First-principles data

| Crystal | System | Theory | Remark | Result |
|---|---|---|---|---|
| a-InGaZnO₄ obtained at a quenching rate of 270 K ps⁻¹ | O atom (bonded to 1 In, 1 Ga and 2 Zn; 3.46 Å from the defect) at interstitial H (charge +1; as a hydroxyl; nearest metals Ga at 2.3 Å, Zn at 2.5 Å, Zn at 2.7 Å, In at 2.8 Å and In at 3.5 Å) | DFT-r2SCAN | such values missed their lab check; a learned potential made the glass; includes a lasting rearrangement of the glass | oxygen-17 quadrupolar coupling C_Q 2.43 MHz; EFG asymmetry parameter η 0.48 |
| acetone adsorbed on bare Ir(111) | coverage 0.98 per nm², intact | r2SCAN+rVV10 | - | E_def,surf 0.07 eV; deformation energy of the adsorbate 0.10 eV; interaction energy between the deformed adsorbate and the deformed surface -1.09 eV; non-local dispersion part of the adsorption energy -0.37 eV |